Calculations on triclinic W2Sn5Sr4O12 in #2 (nonmagnetic calculation) with DFT (r2SCAN) yield an enthalpy of formation of -2.15 eV/atom.
With DFT (r2SCAN), we obtain for orthorhombic PdMn2 in #65 an enthalpy of formation of -0.33 eV/atom.